{"compound": "HgP2", "space_group": "Pna21", "system": "[001] axis strained by +1.5%, remaining dimensions unchanged", "method": "HSE06", "computed Eg [eV]": 1.90}